DFT results

- the reaction MoO(CH3)Cl3* → MoOCl3* + CH3* on Mo(110): rev-vdW-DF2 (remark: a lower path, on which other bonds change too, may exist; a reactant or product has no intact minimum) TS Mo···C distance (bond cleavage) 2.58 angstrom, modulus of the imaginary harmonic frequency of the transition structure on a rigid slab 25 cm-1, q<sub>Bader</sub>(ads) at the TS -1.85 e